With PBEsol, we obtain for SrMgPd2Ga (space group I-4m2) a density of states within about 0.4 eV of the Fermi level of 0.451 states/eV per atom. Calculations on a (110)-oriented surface of Ag5Ga4Zn2 (space group C2/m, #12) (d_slab = 9.0 Å) with r2SCAN yield a mean distance to the nearest neighbour of 2.603 Å, a distance between the film's outermost nuclei of 7.770 Å and a shortest distance between two atoms of 2.492 Å.